At the HSE06 on r2SCAN+rVV10 geometries level, non-polar orthorhombic HfO2 (space group Pbcn) doped with 6.25 cat.% Ti (epitaxially strained to the (001) plane of the polar phase at -3% biaxial strain, in its own lowest-energy orientation, single Hf30Ti2O64 SQS) (remark: not checked against measurements) shows an energy relative to the polar Pca21 film of -107.0 meV per formula unit.
According to r2SCAN+rVV10, t-phase HfO2 (space group P42/nmc) (lattice-matched to the polar phase's (001) plane under -2% biaxial strain, in its own preferred orientation by energy) (remark: this method missed its lab check) has an energy relative to the polar Pca21 film of 74.9 meV per formula unit.
At the HSE06 on r2SCAN+rVV10 geometries level, non-polar orthorhombic HfO2 (space group Pbcn) doped with 6.25 cat.% Si (epitaxially strained to the (001) plane of the polar phase at -3% biaxial strain, in its own lowest-energy orientation, single Hf30Si2O64 SQS) (remark: not checked against measurements) shows an energy relative to the polar Pca21 film of -103.7 meV per formula unit.
At the HSE06 on r2SCAN+rVV10 geometries level, ZrO2 in the tetragonal P42/nmc phase with 6.25% cerium substitution on the cation sublattice (epitaxially strained to the (111) plane of the polar phase at +2% biaxial strain, in its own lowest-energy orientation, single Zr30Ce2O64 SQS) (remark: the same calculation in r2SCAN+rVV10 missed its lab check; the tetragonal cell is distorted, and is tetragonal only on average) shows an energy relative to the polar Pca21 film of 10.5 meV per formula unit.
At the r²SCAN level, antipolar o-HfO2 (Pbca) with 3.12% Ba cation substitution compensated by 1.56% vacancies on the O sublattice (epitaxially strained to the (001) plane of the polar phase at -3% biaxial strain, in its own lowest-energy orientation, single Hf31BaO63 SQS) (remark: not checked against measurements) shows an energy relative to the polar Pca21 film of -87.6 meV per formula unit.
At the r²SCAN level, tetragonal (P42/nmc) ZrO2:Y with Y at a cation-site fraction of 6.25% and compensating V_O at an O-site fraction of 1.56% (epitaxially strained to the (111) plane of the polar phase at -2% biaxial strain, in its own lowest-energy orientation, single Zr30Y2O63 SQS) (remark: the same calculation in r2SCAN+rVV10 missed its lab check) shows an energy relative to the polar Pca21 film of -12.7 meV per formula unit.
According to PBEsol, monoclinic (P21/c) ZrO2 with Ba on 3.12% of the cation sites and compensating vacancies on 1.56% of the O sites (clamped to the polar phase's (111) plane at +2% biaxial strain, in its own lowest orientation, one quasi-random Zr31BaO63 cell) (remark: not checked against measurements) has an energy relative to the polar Pca21 film of -15.0 meV per formula unit.
At the PBEsol level, Mg-doped monoclinic Hf0.5Zr0.5O2 (P21/c) with Mg on 3.12% of cation sites and charge-compensating vacancies on 1.56% of O sites (epitaxially strained to the (111) plane of the polar phase at -2% biaxial strain, in its own lowest-energy orientation, single Zr16Hf15MgO63 SQS) (remark: not checked against measurements; the monoclinic phase is strongly distorted) shows an energy relative to the polar Pca21 film of 2.8 meV per formula unit.
According to HSE06 on r2SCAN+rVV10 geometries, La-doped monoclinic Hf0.5Zr0.5O2 (P21/c) with La on 6.25% of cation sites and charge-compensating vacancies on 1.56% of O sites (epitaxially strained to the (001) plane of the polar phase at -2% biaxial strain, in its own lowest-energy orientation, single Hf15Zr15La2O63 SQS) (remark: not checked against measurements) has an energy relative to the polar Pca21 film of -22.3 meV per formula unit.
According to LDA, antipolar o-Hf0.5Zr0.5O2 (Pbca) with 6.25% Gd cation substitution compensated by 1.56% vacancies on the O sublattice (epitaxially strained to the (111) plane of the polar phase at 0% biaxial strain, in its own lowest-energy orientation, single Hf15Zr15Gd2O63 SQS) (remark: not checked against measurements) has an energy relative to the polar Pca21 film of -11.6 meV per formula unit.
At the HSE06 on r2SCAN+rVV10 geometries level, tetragonal (P42/nmc) HfO2:Ca with Ca at a cation-site fraction of 3.12% and compensating V_O at an O-site fraction of 1.56% (epitaxially strained to the (111) plane of the polar phase at -3% biaxial strain, in its own lowest-energy orientation, single Hf31CaO63 SQS) (remark: the same calculation in r2SCAN+rVV10 missed its lab check; the tetragonal cell is distorted, and is tetragonal only on average) shows an energy relative to the polar Pca21 film of -53.5 meV per formula unit.
According to r²SCAN, P21/c ZrO2 (lattice-matched to the polar phase's (001) plane under +3% biaxial strain, in its own preferred orientation by energy) (remark: not checked against measurements) has an energy relative to the polar Pca21 film of -111.3 meV per formula unit.
According to HSE06 on r2SCAN+rVV10 geometries, Hf0.5Zr0.5O2 in the tetragonal P42/nmc phase with 6.25% germanium substitution on the cation sublattice (epitaxially strained to the (001) plane of the polar phase at +2% biaxial strain, in its own lowest-energy orientation, single Hf15Zr15Ge2O64 SQS) (remark: the same calculation in r2SCAN+rVV10 missed its lab check; the tetragonal cell is distorted, and is tetragonal only on average) has an energy relative to the polar Pca21 film of -14.0 meV per formula unit.
At the r²SCAN level, antipolar o-HfO2 (Pbca) with 3.12% Sr cation substitution compensated by 1.56% vacancies on the O sublattice (epitaxially strained to the (001) plane of the polar phase at -1% biaxial strain, in its own lowest-energy orientation, single Hf31SrO63 SQS) (remark: not checked against measurements) shows an energy relative to the polar Pca21 film of -21.9 meV per formula unit.
According to r²SCAN, Pca2₁ ZrO2 with 6.25% Gd on cation sites, compensated by vacancies on 1.56% of O sites (epitaxially strained to the (111) plane of the polar phase at -2% biaxial strain, in its own lowest-energy orientation, single Zr30Gd2O63 SQS) (remark: not checked against measurements; the polar phase is strongly distorted; the best-oriented polar phase is strongly distorted) has an energy relative to the polar Pca21 film of 0.0 meV per formula unit.
According to HSE06 on r2SCAN+rVV10 geometries, antipolar orthorhombic (Pbca) Hf0.5Zr0.5O2 with Ce on 6.25% of the cation sites (clamped to the polar phase's (111) plane at 0% biaxial strain, in its own lowest orientation, one quasi-random Hf15Zr15Ce2O64 cell) (remark: not checked against measurements) has an energy relative to the polar Pca21 film of -6.0 meV per formula unit.